Ca₂RuH₄ in I4/mmm, #139, temperature: 600, bands: hse06, doping: 21 by Boltzmann transport with scattering in proportion to the density of states (r2SCAN's bands fitted to HSE06's, with spin-orbit coupling) -> thermoelectric power for 10²¹ holes/cm³ at 600 K assuming a relaxation time inversely proportional to the density of states -104 μV K⁻¹
antifluorite potassium selenide, temperature: 600, doping: 21 by scattering in proportion to the density of states in r2SCAN with spin-orbit coupling -> thermoelectric power for 10²¹ holes/cm³ at 600 K assuming a relaxation time inversely proportional to the density of states 255 μV K⁻¹